Q: What does harmonic transition-state theory on optB88-vdW//rev-vdW-DF2 give for the reaction Rh(acac)(cod)* → Rh(cod)* + acac* on Rh(111) precovered with 15.9 Zn per nm² (1.57 nm² cell, acac: acetylacetonate, cod: 1,5-cyclooctadiene) (remark: the same calculation in rev-vdW-DF2 missed its lab check on clean surfaces' barriers; may be too fast, as any rise to the separated fragments isn't counted)?
A: The log10(k1/s⁻¹), forward step, T = 200 °C is 11.0, the log10(k1/s⁻¹), forward step, T = 300 °C is 11.4, the log10(k1/s⁻¹), forward step, T = 400 °C is 11.7 and the log10 of the reaction probability per gas-surface collision at 300 °C is 0.0.